crystal; case; functional; remark; result
polar orthorhombic ZrO2 (space group 29) with cation-site Sc at 6.25% and compensating O vacancies on 1.56% of the O sublattice; (111) film with εxx = εyy = -1% in the film plane, one quasirandom Zr30Sc2O63 supercell, monodomain, index 1 for the long axis, index 3 for the polarization direction relative to fluorite; r2SCAN; not checked against measurements; "piezoelectric constant e33 -1.34 C/m²; piezoelectric constant e31 -1.29 C/m²; piezoelectric constant e32 -1.72 C/m²; piezoelectric constant e15 -0.19 C/m²; piezoelectric constant e24 0.73 C/m²"
Zn/Si co-substituted wurtzite GaN with cation-site fractions of 16.7% Zn and 16.7% Si; (0001) monodomain film, in-plane biaxial strain 0%, a single quasi-random Ga32Zn8Si8N48 configuration; PBEsol; not checked against measurements; "piezoelectric constant e33 0.72 C/m²; piezoelectric constant e31 -0.42 C/m²; piezoelectric constant e15 -0.29 C/m²; clamped-film piezoelectric coefficient e31,f -0.60 C/m²"
wurtzite AlN with Mg on 25% of the cation sites and Sn on 25% of the cation sites; stress-free, one quasi-random Al24Mg12Sn12N48 cell, single domain; LDA; not checked against measurements; "piezoelectric constant e33 1.68 C/m²; piezoelectric constant e31 -0.67 C/m²; piezoelectric constant e15 -0.43 C/m²; clamped-film piezoelectric coefficient e31,f -1.28 C/m²"
Zr-doped wurtzite Al0.75Sc0.25N with Zr on 6.25% of cation sites and charge-compensating vacancies on 2.08% of cation sites; (0001) monodomain film, in-plane biaxial strain +2%, a single quasi-random Al32Sc12Zr3N48 configuration; PBEsol; "not checked against measurements; functionals disagree widely"; piezoelectric constant e33 4.05 C/m²
Ce-alloyed polar Pca2₁ HfO2 with Ce on 6.25% of cation sites; (111) film with εxx = εyy = -3% in the film plane, one quasirandom Hf30Ce2O64 supercell, monodomain, index 1 for the long axis, index 3 for the polarization direction relative to fluorite; r2SCAN+rVV10; not checked against measurements; "piezoelectric constant e33 -2.13 C/m²; piezoelectric constant e31 -1.15 C/m²; piezoelectric constant e32 -1.65 C/m²; piezoelectric constant e15 -0.07 C/m²; piezoelectric constant e24 0.76 C/m²"
polar orthorhombic ZrO2 (space group 29) with cation-site Al at 6.25% and compensating O vacancies on 1.56% of the O sublattice; (111) film with εxx = εyy = 0% in the film plane, one quasirandom Zr30Al2O63 supercell, monodomain, index 1 for the long axis, index 3 for the polarization direction relative to fluorite; r2SCAN+rVV10; "not checked against measurements; functionals disagree widely"; piezoelectric constant e33 -1.51 C/m²
wurtzite Al0.75Sc0.25N with Hf on 4.17% of the cation sites and C on 4.17% of the anion sites; stress-free, one quasi-random Al34Sc12Hf2C2N46 cell, single domain; r2SCAN+rVV10; not checked against measurements; "piezoelectric constant e33 2.53 C/m²; piezoelectric constant e31 -0.77 C/m²; piezoelectric constant e15 -0.23 C/m²; clamped-film piezoelectric coefficient e31,f -2.22 C/m²"
polar orthorhombic ZrO2 (space group 29) with cation-site In at 6.25% and compensating O vacancies on 1.56% of the O sublattice; (001) film with εxx = εyy = -2% in the film plane, one quasirandom Zr30In2O63 supercell, monodomain, index 1 for the long axis, index 3 for the polarization direction relative to fluorite; PBEsol; "not checked against measurements; functionals disagree widely"; piezoelectric constant e33 -0.67 C/m²
wurtzite GaN with Sc on 50% of the cation sites; (0001) film at 0% biaxial strain, one quasi-random Ga24Sc24N48 cell, single domain; r2SCAN; not checked against measurements; "piezoelectric constant e33 2.52 C/m²; piezoelectric constant e31 -0.57 C/m²; piezoelectric constant e15 -0.17 C/m²; clamped-film piezoelectric coefficient e31,f -2.62 C/m²"
Mg/V co-substituted wurtzite AlN with cation-site fractions of 8.33% Mg and 4.17% V; zero stress, one Al42Mg4V2N48 special quasirandom structure (SQS), single-domain; PBEsol; not checked against measurements; "piezoelectric constant e33 1.64 C/m²; piezoelectric constant e31 -0.61 C/m²; piezoelectric constant e15 -0.31 C/m²; clamped-film piezoelectric coefficient e31,f -1.20 C/m²"
hexagonal wurtzite Ga0.75Sc0.25N with compensating cation and N vacancies at sublattice site fractions of 4.17% and 4.17% respectively; zero stress, one Ga34Sc12N46 special quasirandom structure (SQS), single-domain; LDA; not checked against measurements; "piezoelectric constant e33 0.84 C/m²; piezoelectric constant e31 -0.95 C/m²; piezoelectric constant e15 -0.56 C/m²; clamped-film piezoelectric coefficient e31,f -1.26 C/m²"
polar orthorhombic (Pca21) ZrO2 with Sc on 12.5% of the cation sites and Ta on 12.5% of the cation sites; σ = 0, Zr24Sc4Ta4O64 SQS (one configuration), monodomain, direction 1 = longest axis, direction 3 = +P defined from the fluorite structure; PBEsol; not checked against measurements; "piezoelectric constant e33 -1.54 C/m²; piezoelectric constant e31 -1.92 C/m²; piezoelectric constant e32 -1.81 C/m²; piezoelectric constant e15 -0.34 C/m²; piezoelectric constant e24 0.75 C/m²"
B-substituted wurtzite Ga0.75Sc0.25N (4.17% cation-site substitution); zero stress, one Ga34Sc12B2N48 special quasirandom structure (SQS), single-domain; r2SCAN; not checked against measurements; "piezoelectric constant e33 1.36 C/m²; piezoelectric constant e31 -0.46 C/m²; piezoelectric constant e15 -0.21 C/m²; clamped-film piezoelectric coefficient e31,f -1.07 C/m²"
B-substituted wurtzite Al0.75Sc0.25N (8.33% cation-site substitution); (0001) monodomain film, in-plane biaxial strain -3%, a single quasi-random Al32Sc12B4N48 configuration; PBEsol; not checked against measurements; "piezoelectric constant e33 1.60 C/m²; piezoelectric constant e31 -0.63 C/m²; piezoelectric constant e15 -0.54 C/m²; clamped-film piezoelectric coefficient e31,f -1.31 C/m²"
polar orthorhombic (Pca21) ZrO2 with Ga on 6.25% of the cation sites and Ta on 6.25% of the cation sites; σ = 0, Zr28Ga2Ta2O64 SQS (one configuration), monodomain, direction 1 = longest axis, direction 3 = +P defined from the fluorite structure; LDA; not checked against measurements; "piezoelectric constant e33 -1.91 C/m²; piezoelectric constant e31 -1.77 C/m²; piezoelectric constant e32 -1.96 C/m²; piezoelectric constant e15 -0.25 C/m²; piezoelectric constant e24 0.91 C/m²"
polar orthorhombic Hf0.5Zr0.5O2 (space group 29) with cation-site Y at 6.25% and compensating O vacancies on 1.56% of the O sublattice; (111) film with εxx = εyy = +3% in the film plane, one quasirandom Hf15Zr15Y2O63 supercell, monodomain, index 1 for the long axis, index 3 for the polarization direction relative to fluorite; r2SCAN; "not checked against measurements; the polar phase is strongly distorted"; "piezoelectric constant e33 -2.38 C/m²; piezoelectric constant e31 -4.54 C/m²; piezoelectric constant e32 -3.28 C/m²; piezoelectric constant e15 -0.53 C/m²; piezoelectric constant e24 0.76 C/m²"